First-principles data

## the reaction CH2CH* → C2H2* + H* on Si-terminated NiSi2(111)
r²SCAN+rVV10//rev-vdW-DF2 results
remark: the same calculation in rev-vdW-DF2 missed its lab check
activation barrier relative to the adsorbed reactant: 1.49 eV

## N2OSi2 in Cmc2_1, point defect Co_{i}, each chemical potential set to the energy per atom of the pure element
rev-vdW-DF2 with HSE06 band edges results
remark: a lower state may be missing; not checked against measurements
defect formation energy at mid-gap: 3.58 eV
ground-state defect charge for E_F − E_V = E_g/2: 1 e

## bare Cu(111) surface, (cyclopentadienyl)tris(dimethylamido)hafnium adsorbed on a full inhibitor layer of butyl(dimethylamino)dimethylsilane (bound by SiMe2(nBu)(NMe2) → SiC8H20N* + ½ H2; 1.3 per nm²), A = 1.48 nm² per cell
optB88-vdW//r²SCAN+rVV10 results
remark: not checked against measurements
molecular adsorption energy (negative if bound): -1.15 eV

## β-Si3N4(0001) with 6.0 NH2 and 6.0 NH per nm², etch step (*N)2SnF2 + HF(g) + H2O(g) → (*N)SnF3···*NH + H2O(g) (HF adding across the Sn-N back bond, with H2O as the proton's relay; once the site has reacted with 1 HF; Sn in place of the reacting Si atom; the site also has a dative bond to *NH2), 1.50 nm² cell
r²SCAN+rVV10 results
slab HOMO energy vs. vacuum after reaction, with any gas-phase product removed: -4.97 eV
lowest unoccupied orbital energy ε_LUMO of the slab relative to E_vac (post-step, any volatile product removed): -0.98 eV
outward surface dipole change per cell from before to after the step, with any gas-phase product removed: -0.21 e Å

## reaction WO2Cl2(g) + SiH4(g) → WO2(SiH3)Cl(g) + HCl(g)
transition-state theory with Eckart tunneling on PW6B95-D3(BJ)//ωB97X-D3(BJ) results
remark: not checked against measurements
decadic logarithm of the reaction rate constant in cm³ per molecule per second at 100 °C in the high-pressure limit: -36.2
decadic logarithm of the reaction rate constant in cm³ per molecule per second at 200 °C in the high-pressure limit: -31.2
decadic logarithm of the reaction rate constant in cm³ per molecule per second at 300 °C in the high-pressure limit: -27.9
decadic logarithm of the reaction rate constant in cm³ per molecule per second at 400 °C in the high-pressure limit: -25.5

## removal of one hydrogen atom from an isolated SiH2Br molecule to leave SiHBr
CCSD(T)//ωB97X-D3(BJ) results
remark: not checked against measurements
energy required to break the bond at T = 0 K: 2.48 eV

## amorphous HfO2 with 6.7 OH per nm², after adsorbing 1.7 HCl per nm², 1.20 nm² cell
r²SCAN+rVV10 results
remark: one patch of a glass that a learned potential made
Bader charge state (average net charge) of newly added Cl attached to 1 Hf: -0.74 e
mean Cl-Hf bond length for added Cl bonded to 1 Hf: 2.544 Å

## clean α-Al2O3(0001), surface Al atom (bonded to 3 O, and to Cl of the adsorbate; 0.5 Å above the adsorbate-free surface's top heavy atom) beside reacted GeCl4 (split into Cl3Ge (on Al and O) and Cl (on Al)), adsorbate coverage of 0.73 per nm²
PBEsol ΔSCF on r²SCAN+rVV10 geometries results
remark: its lab check passed, but had no case like this; other products may be lower
Al 2p3/2 chemical shift referenced to the substrate's own Al 2p3/2 line: -0.72 eV

## SiF3N(CH3)2 adsorbed on the Ni/Si-terminated NiSi(111) surface
detailed balance with unit sticking on optB88-vdW//rev-vdW-DF2 results
remark: the same calculation in rev-vdW-DF2 missed its lab check on binding energies
base-10 logarithm of the desorption rate constant in s⁻¹ at 200 °C: 11.1
base-10 logarithm of the desorption rate constant in s⁻¹ at 300 °C: 12.3
base-10 logarithm of the desorption rate constant in s⁻¹ at 400 °C: 13.1

## reaction Sn(CH3)4(g) + SiH4(g) → Sn(SiH3)(CH3)3(g) + CH4(g)
transition-state theory with Eckart tunneling on PW6B95-D3(BJ)//ωB97X-D3(BJ) results
remark: not checked against measurements
decadic logarithm of the reaction rate constant in cm³ per molecule per second at 100 °C in the high-pressure limit: -48.5
decadic logarithm of the reaction rate constant in cm³ per molecule per second at 200 °C in the high-pressure limit: -40.9
decadic logarithm of the reaction rate constant in cm³ per molecule per second at 300 °C in the high-pressure limit: -35.8
decadic logarithm of the reaction rate constant in cm³ per molecule per second at 400 °C in the high-pressure limit: -32.2

## amorphous oxide of Ga and Zn in the atomic ratio 1:1, O atom (bonded to 1 Ga and 3 Zn; 3.61 Å from the defect) at an O vacancy (charge +2; the missing O was bonded to 1 Ga and 2 Zn; nearest metals Ga at 1.8 Å, Zn at 2.1 Å, Zn at 2.2 Å, Ga at 3.2 Å and Zn at 3.5 Å)
DFT (r2SCAN) results
remark: not checked against measurements; a learned potential made the glass; without the cell's charged background, about 0.2 eV higher per unit of positive charge; with the core hole its sign may differ
O 1s binding energy shift in the initial-state approximation, relative to the O mean in the pristine film: -0.12 eV
change in the atom's initial-state O 1s binding energy on introducing the defect: -0.14 eV

## gas-phase reaction Ru(Me-amd)2(CO)2 → RuH(Me-amd)(CO)2 + CH3NC(CH3)NCH2, Me-amd: N,N'-dimethylacetamidinate
PBE0-D3(BJ) results
remark: a bond opens before this saddle, over an unknown barrier
imaginary frequency of the transition state (magnitude): 322 cm^-1
C-H bond length in the transition state (breaking bond): 1.645 Å
Ru-N bond length in the transition state (breaking bond): 2.184 Å
length of the forming Ru-H bond in the transition state: 1.654 Å

## wurtzite AlN in P6_3mc, point defect Cd_{Al}, defects of charge -1 at 1×10²⁰ cm⁻³, no scattering by free electrons or holes, mean over crystal directions
HSE06 (partly with r²SCAN force constants) + T-matrix and Boltzmann transport results
remark: the same calculation in r2SCAN missed its lab check on dopants that give free carriers; the defect's scattering is probably a little low; from a small supercell, whose images affect the defect strongly
lattice contribution to thermal conductivity at 300 K including boundary scattering with L_b = 20 nm: 29.0 W/m·K
lattice contribution to thermal conductivity at 300 K including boundary scattering with L_b = 100 nm: 59.8 W/m·K
lattice contribution to thermal conductivity at 300 K including boundary scattering with L_b = 1000 nm: 90.5 W/m·K

## LaPd2Si2 in I4/mmm, (100) single crystal, transport along [010], fully diffuse surface scattering (p = 0)
r²SCAN + a Boltzmann size-effect model results
remark: not checked against measurements; its bulk resistivity comes from a calculation that missed its lab check
ρ_film (5 nm, 295 K): 40.1 μΩ cm
ρ_film (10 nm, 295 K): 32.4 μΩ cm
ρ_film (20 nm, 295 K): 28.5 μΩ cm

## amorphous InGaZnO4 with a low mass density of 5.53 g cm⁻³, 24 Zn atoms, pristine, quenched model 4
r²SCAN with semicore states results
remark: such values missed their lab check; a learned potential made the glass
overall mean magnitude of the ⁶⁷Zn NMR quadrupolar coupling C_Q: 23.9 MHz
magnitude of the ⁶⁷Zn quadrupole coupling constant C_Q averaged over the 22 atoms with 4 O nearest neighbors: 24.5 MHz

## Hf2Rh in Fd-3m, r2SCAN structure
r²SCAN + spin-orbit coupling results
ρ₀λ figure of merit in the constant-mean-free-path approximation: 24.1 ×10⁻¹⁶ Ω m²

## dication [Al(C2HO4)(H2O)4]²⁺ in water, octahedral, singlet, ligand bound by 2 carboxyl O, protonated at carboxyl O; ligand, in any protonation state: oxalate
B3LYP-D4/C-PCM with 12 explicit outer waters results
average Al–O bond distance for coordinated carboxy groups: 1.946 Å
mean bond length ⟨Al–O_w⟩: 1.889 Å
count of donated hydrogen bonds to outer-sphere water: 9
no. of H-bonds accepted from outer H₂O: 2

## isolated neutral Mg–Ge atom pair, pair potential normalized to the Coulomb repulsion of the bare nuclei, lowest electronic state obtained
scalar-relativistic r²SCAN results
remark: not checked against measurements
φ(r = 0.5 Å): 0.0694
φ(r = 0.6 Å): 0.0491
φ(r = 0.7 Å): 0.0342
φ(r = 0.8 Å): 0.0232
φ(r = 0.9 Å): 0.0160
φ(r = 1 Å): 0.0113

## isolated neutral Cr–Hg atom pair, spin treatment: unrestricted, state: lowest found
scalar-relativistic Hartree-Fock results
remark: unlike r2SCAN's
excess of α over β electrons at an interatomic distance of 0.4 Å: 2
excess of α over β electrons at an interatomic distance of 0.45 Å: 2
excess of α over β electrons at an interatomic distance of 0.5 Å: 2
excess of α over β electrons at an interatomic distance of 1 Å: 4
excess of α over β electrons at an interatomic distance of 1.1 Å: 4

## the gas-phase reaction Ir(EtCp)(chd) + NH3 → Ir(NH2)(chd) + EtCpH, chd: 1,3-cyclohexadiene
ωB97M-V//PBE0-D3(BJ) results
remark: not checked against measurements; the saddle lies below the separated products; the barrier from the reactants' complex may be much higher
one-step enthalpic barrier at 298 K, measured from the isolated reactants: 178.4 kJ mol⁻¹
ΔG‡ (298 K, 1 bar), one step, relative to separated reactants: 224 kJ mol⁻¹
ΔG‡ (500 K, 1 bar), one step, relative to separated reactants: 256 kJ mol⁻¹
ΔG‡ (700 K, 1 bar), one step, relative to separated reactants: 288 kJ mol⁻¹

## vacant O site near the boundary between non-crystalline Al2O3 and non-crystalline In3GaZn2O8, distance to interface 2 = 0.4 Å, in a-Al2O3, nearest neighbors 2 × Al, 2 × Zn
hybrid DFT (HSE06) results
remark: one site in one model
total spin magnetic moment (q = +2): 0.00 Bohr magnetons
shortest distance between neighboring atoms across the vacancy, Al-Zn, charge state +2: 3.53 Å

## Si0.5Ge0.5(100)-(2×1), with one Cl on each dimer atom, etch step (*Ge)(*GeCl)(*Si)SiCl + HCl(g) → (*GeCl)(*Si)SiCl2 + *GeH (HCl breaking the Si-Ge back bond), 1.22 nm² cell
r²SCAN+rVV10 results
remark: one random arrangement of the alloy
zero-point vibrational energy correction to the barrier from the adsorbed state: -0.06 eV
ZPE(TS) − ZPE(separated reactants): -0.03 eV
ΔZPE_ads (before reaction): 0.03 eV
change in zero-point energy from the separated reactants to the product: 0.05 eV

## isolated neutral P–Ar atom pair, spin treatment: unrestricted, state: lowest found
scalar-relativistic r²SCAN results
excess of α over β electrons at an interatomic distance of 0.15 Å: 3
excess of α over β electrons at an interatomic distance of 0.2 Å: 1
excess of α over β electrons at an interatomic distance of 0.25 Å: 1
excess of α over β electrons at an interatomic distance of 0.3 Å: 1
excess of α over β electrons at an interatomic distance of 0.35 Å: 1
excess of α over β electrons at an interatomic distance of 0.4 Å: 1

## organosilicate glass (SiCOH) with 25% of its bridges as Si-CH2-Si (Si32C16O48H32 model), reaction Si-C + HF → Si-F + H-C of one molecule with one Si-C bond, attack on Si bonded to 2 O and 2 C, cleaving one typical 1.86 Å bond to C that carries 2 H and 2 Si, at 107°, 110° and 115° to that bond
r²SCAN+rVV10 results
remark: this method missed its lab check on reaction energies; the glass is a bond-switching model
energy of reaction from the separated gas molecule and glass, negative when energetically favored: -0.61 eV

## amorphous multicomponent oxide with In, Ga and Zn cations in a mole ratio of 10:1:1, O atom (neighbours In at 2.10 Å (which has 4 O), In at 2.15 Å (6 O), In at 2.26 Å (6 O), In at 2.39 Å (4 O); 2.53 Å from the defect) at interstitial H (charge -1; as H on metal; nearest metals In at 1.8 Å, In at 2.7 Å, In at 2.7 Å, In at 3.1 Å and In at 3.1 Å)
HSE06 on r²SCAN geometries results
remark: such values missed their lab check; a learned potential made the glass; usually not the lowest form at this charge
nuclear quadrupole coupling constant C_Q of ¹⁷O: 2.27 MHz
electric field gradient asymmetry parameter: 0.43

## carbon interstitial at the 40.5° asymmetric Σ23 grain boundary (5 -14 3)/(-5 -13 6) in body-centered cubic molybdenum, 82 sites prescreened with a machine-learned potential, this one at rank 2 from the most stable, 0.66 solute atoms per square nanometre
DFT (r2SCAN) results
remark: not checked against measurements
binding energy relative to the solute's most stable bulk Mo site, negative when bound: -2.40 eV

## wurtzite ZnO with Li on 8.33% of the cation sites and In on 8.33% of the cation sites, stress-free, one quasi-random Zn40Li4In4O48 cell
r²SCAN+rVV10 results
remark: not checked against measurements
ε_⊥^S (static, E ⊥ c): 9.17
low-frequency dielectric constant for E ∥ c, clamped cell: 10.95

## ZrNi2Si2 in I4/mmm
TASK results
remark: not checked against measurements
ballistic conductance per unit area across the (001) plane: 0.907 ×10¹⁵ S/m²
ballistic conductance per unit area across the (100) plane: 0.691 ×10¹⁵ S/m²
ballistic conductance per unit area across the (110) plane: 0.662 ×10¹⁵ S/m²
ballistic conductance per unit area across the (101) plane: 0.741 ×10¹⁵ S/m²
ballistic conductance per unit area across the (111) plane: 0.675 ×10¹⁵ S/m²
average Sharvin conductance per unit area over all plane orientations: 0.770 ×10¹⁵ S/m²

## the gas-phase dissociation SiH2(NCO) → SiH2 + NCO
ωB97M-V//ωB97X-D3(BJ) results
remark: not checked against measurements
energy required to break the bond at T = 0 K: 3.87 eV

## dissociative attachment of a free electron to SiH2F (gas phase, products SiHF⁻ and H)
B2GP-PLYP-D3(BJ)//ωB97X-D3(BJ) results
remark: not checked against measurements
reaction threshold energy from thermochemistry at 0 K: 1.80 eV

## reaction SiCl3(O2CH)(g) + e⁻ → SiCl3⁺(g) + O2CH⁻(g) + e⁻
ωB97M-V//ωB97X-D3(BJ) results
remark: not checked against measurements
reaction threshold energy from thermochemistry at 0 K: 9.37 eV

## rock-salt HfN, r2SCAN-optimized geometry
HSE06 + Boltzmann transport with a constant relaxation time results
remark: the same calculation in r2SCAN missed its lab check on Hall coefficients for a constant mean free path
low-field ordinary Hall constant at 295 K (positive if hole-like): -1.23 ×10⁻¹⁰ m³/C